Calculated properties

## AlVCl$_{6}$ (R$\bar{3}$, rhombohedral)
PET-OMat-S (machine-learned potential) results
speed of sound (shear waves, polycrystal): 3.203 km s⁻¹
Θ$_{D}$ (elastic): 377.1 K

## ordered In$_{0.5}$Ga$_{1.5}$Te$_{5}$ (Cm, monoclinic)
rVV10 results
G$_{H}$: 10.84 GPa
Young's modulus (Voigt–Reuss–Hill average): 27.86 GPa
highest phonon frequency at q = 0 for the cell used in the calculation: 224.2 cm-1
mixing enthalpy with respect to Cc In$_{2}$Te$_{5}$ and Cc Ga$_{2}$Te$_{5}$: 4.508 meV per atom
ν$_{H}$: 0.285

## Al$_{2}$In$_{2}$PAsSb$_{2}$ (Fmm2, orthorhombic), -1% uniaxial strain along [100]
r2SCAN results
volume per atom: 27.8 Å^3/atom

## ordered Ba$_{0.5}$Ca$_{0.5}$As (P$\bar{6}$m2, hexagonal)
vdW-DF3-opt1 results
G$_{H}$: 24.09 GPa
Young's modulus (Voigt–Reuss–Hill average): 61.08 GPa
elastic tensor component C$_{11}$: 73.05 GPa
elastic tensor component C$_{12}$: 35.14 GPa
elastic tensor component C$_{13}$: 25.57 GPa
elastic tensor component C$_{33}$: 76.61 GPa

## Cs$_{2}$H$_{6}$GeO$_{6}$ (R$\bar{3}$, rhombohedral)
optPBE-vdW results
G$_{H}$: 4.86 GPa
Young's modulus (Voigt–Reuss–Hill average): 13.48 GPa
elastic tensor component C$_{11}$: 36.46 GPa
elastic tensor component C$_{12}$: 19.46 GPa
elastic tensor component C$_{13}$: 19.52 GPa

## RbK3In4Pb2Sn2 (I4mm, #107)
r2SCAN results
highest phonon frequency at q = 0 for the cell used in the calculation: 139.0 cm-1
mixing enthalpy with respect to P4mm Rb$_{2}$In$_{2}$PbSn and P4mm K$_{2}$In$_{2}$PbSn: 1.544 meV per atom

## In$_{4}$AlGaAs$_{4}$Sb$_{2}$ (P1, triclinic)
rev-vdW-DF2 results
computed bandgap energy: 0.00 eV

## Sc3Ru2Cu (P4/mmm)
LDA results
density of states within about 0.2 eV of the Fermi energy: 0.607 states/eV per atom

## SiC (P3m1, trigonal), +3% uniaxial strain along [11-20], other dimensions held
r2SCAN results
elastic strain energy: 14.54 meV per atom
uniaxial stress (tension positive): 14.61 GPa

## SrCuGe$_{3}$ (I4mm, tetragonal)
rSCAN results
density of states within about 0.2 eV of the Fermi energy: 0.216 states/eV per atom

## Sn$_{3}$GeS$_{2}$Se$_{6}$ (Pm, monoclinic)
rev-vdW-DF2 results
volume per atom: 25.1 Å^3/atom

## Rb$_{2}$NaInI$_{2}$Cl$_{2}$ (P2/m, monoclinic)
HSEsol results
computed bandgap energy: 3.77 eV

## Sc$_{2}$FeRu (P4/mmm, tetragonal)
PBEsol results
magnetization M: 0.29 μB per atom

## Ta3W6NbMo2 (Immm)
WC results
remark: doubtful: it includes the strain energy of another functional's geometry
mixing enthalpy with respect to Immm TaW$_{2}$Mo and Immm TaW$_{2}$Nb: -6.772 meV per atom

## Zr$_{3}$Hf$_{2}$TiGe$_{2}$Si (Amm2, orthorhombic)
r2SCAN results
average bond length from Hf to its 12 closest atoms: 3.014 angstrom

## TlInS (Cmcm), -2.4% biaxial strain in the (001) plane
HSE06 results
volume per atom: 27.8 Å^3/atom